Computed values

Within DFT-PBEsol, NbO12Ta5Zr2 [P1] (remark: doubtful) is found to have a mean high-frequency relative permittivity of 7.254 and an isotropically averaged refractive index n(λ → ∞) of 2.693. Al2GaN5Sc2 [R3m] was studied in EV93, where its mean high-frequency relative permittivity equals 8.039 and its isotropically averaged refractive index n(λ → ∞) equals 2.835. Within HLE16, B3LiN6Sr4 [Im-3m] is found to have a mean high-frequency relative permittivity of 3.543, an isotropically averaged refractive index n(λ → ∞) of 1.882 and a refractive index difference n_e − n_o of 0.000. Within DFT-PBEsol, AgLiMgSe4Ti [I-4] is found to have a mean high-frequency relative permittivity of 7.194 and an isotropically averaged refractive index n(λ → ∞) of 2.682. Within r2SCAN+D3(BJ), Ag4OSe [P4mm] (remark: doubtful: it relaxed to a cell whose proportions differ from the given one's by over 8%) is found to have a mean high-frequency relative permittivity of 8.424 and an isotropically averaged refractive index n(λ → ∞) of 2.902. B2O5PbSZr [P1] was studied in DFT-r2SCAN, where its mean high-frequency relative permittivity equals 4.463 and its isotropically averaged refractive index n(λ → ∞) equals 2.112. Within DFT-r2SCAN, SbAsN6 [R3] (+1.5% uniaxial strain along [11-20]) (remark: doubtful) is found to have a mean high-frequency relative permittivity of 8.995 and an isotropically averaged refractive index n(λ → ∞) of 2.999. Within DFT-r2SCAN, CsKNaH2F [I4mm] is found to have a mean high-frequency relative permittivity of 2.436, an isotropically averaged refractive index n(λ → ∞) of 1.561 and a refractive index difference n_e − n_o of 0.003. Within DFT-PBEsol, Cu4Te4Ti [I-42m] (remark: doubtful) is found to have a mean high-frequency relative permittivity of 13.71, a κ_l,avg (300 K) of 4.788 W/(m·K), a lattice thermal conductivity κ_⊥ (normal to c) at 300 K of 5.082 W/(m·K), a c-axis lattice thermal conductivity at 300 K of 4.200 W/(m·K), a lattice thermal conductivity (κ_xx + κ_yy + κ_zz)/3 at 300 K with one isotope per element of 4.836 W/(m·K) and an isotropically averaged refractive index n(λ → ∞) of 3.703. SrSnO3 [R-3c] was studied in DFT-r2SCAN, where its mean high-frequency relative permittivity equals 3.964 and its isotropically averaged refractive index n(λ → ∞) equals 1.991. Within r2SCAN+D3(BJ), CaGa2O7Sb2 [R32] is found to have a mean high-frequency relative permittivity of 3.588, an isotropically averaged refractive index n(λ → ∞) of 1.894 and a refractive index difference n_e − n_o of -0.160. Within DFT-PBEsol, S2Sc2Te [Immm] (+3% isotropic strain within the (100) plane) (remark: doubtful) is found to have a mean high-frequency relative permittivity of 10.68 and an isotropically averaged refractive index n(λ → ∞) of 3.268. Within DFT-PBEsol, ClIn [Cmcm] ((001)-plane biaxial strain: +1.5%, cell clamped out of plane) (remark: doubtful) is found to have a mean high-frequency relative permittivity of 6.913 and an isotropically averaged refractive index n(λ → ∞) of 2.629. CsHSe [P2_1/m] was studied in DFT-PBEsol, where its mean high-frequency relative permittivity equals 3.198 and its isotropically averaged refractive index n(λ → ∞) equals 1.788. Ca2O7V2 [P-1] (+1% isotropic strain within the (001) plane) was studied in r2SCAN+D3(BJ)-ATM, where its mean high-frequency relative permittivity equals 3.751 and its isotropically averaged refractive index n(λ → ∞) equals 1.937. Within DFT-r2SCAN, MgSSeTe2Zn3 [Pmm2] is found to have a mean high-frequency relative permittivity of 6.271 and an isotropically averaged refractive index n(λ → ∞) of 2.504. Cu2SiTe3 [Cmc2_1] was studied in DFT-PBEsol (remark: doubtful), where its mean high-frequency relative permittivity equals 15.30 and its isotropically averaged refractive index n(λ → ∞) equals 3.911. wurtzite BSb was studied in DFT-r2SCAN (remark: doubtful), where its mean high-frequency relative permittivity equals 10.54 and its isotropically averaged refractive index n(λ → ∞) equals 3.247. CaS6Sr [P-4] was studied in DFT-PBEsol, where its mean high-frequency relative permittivity equals 7.676 and its isotropically averaged refractive index n(λ → ∞) equals 2.771. Ca6HfS8 [Fm-3m] was studied in DFT-PBEsol, where its mean high-frequency relative permittivity equals 5.294, its isotropically averaged refractive index n(λ → ∞) equals 2.301 and its refractive index difference n_e − n_o equals 0.000. LaCO3F [P-62m] was studied in DFT-r2SCAN, where its mean high-frequency relative permittivity equals 3.105, its isotropically averaged refractive index n(λ → ∞) equals 1.762 and its refractive index difference n_e − n_o equals 0.123. Al2CsRbS4 [C2] was studied in DFT-r2SCAN, where its mean high-frequency relative permittivity equals 3.235 and its isotropically averaged refractive index n(λ → ∞) equals 1.799. BaN4Sn2Sr [I-4] was studied in PBEsol+D3(BJ)-ATM (remark: doubtful), where its mean high-frequency relative permittivity equals 6.818 and its isotropically averaged refractive index n(λ → ∞) equals 2.611. HgPbCl6 [R-3] was studied in DFT-r2SCAN (remark: doubtful), where its mean high-frequency relative permittivity equals 5.303 and its isotropically averaged refractive index n(λ → ∞) equals 2.303. Within DFT (LDA), O3PdRa [P6_3mc] is found to have a mean high-frequency relative permittivity of 5.628 and an isotropically averaged refractive index n(λ → ∞) of 2.372. CaO12Pb2Sn2Sr3 [P1] was studied in DFT-PBEsol, where its mean high-frequency relative permittivity equals 5.419 and its isotropically averaged refractive index n(λ → ∞) equals 2.328. BeCd3Te4 [Amm2] was studied in DFT-PBEsol (remark: doubtful), where its mean high-frequency relative permittivity equals 8.598 and its isotropically averaged refractive index n(λ → ∞) equals 2.932. Zn3InAlSe3S3 [P1] was studied in DFT-r2SCAN, where its mean high-frequency relative permittivity equals 5.670 and its isotropically averaged refractive index n(λ → ∞) equals 2.381. Within EV93, Al4As2NSb [I-42m] (under 0.5 GPa) is found to have a mean high-frequency relative permittivity of 10.28 and an isotropically averaged refractive index n(λ → ∞) of 3.205. At4Ca4Cl3F [I-42m] was studied in r2SCAN+D3(BJ)-ATM, where its mean high-frequency relative permittivity equals 4.152, its isotropically averaged refractive index n(λ → ∞) equals 2.038 and its refractive index difference n_e − n_o equals -0.080. NaLi2O3 [R32] was studied in AM05, where its mean high-frequency relative permittivity equals 2.789, its isotropically averaged refractive index n(λ → ∞) equals 1.670 and its refractive index difference n_e − n_o equals 0.272. AlCaFO4Si [C2/c] was studied in r2SCAN+D3(BJ)-ATM, where its mean high-frequency relative permittivity equals 2.783 and its isotropically averaged refractive index n(λ → ∞) equals 1.668.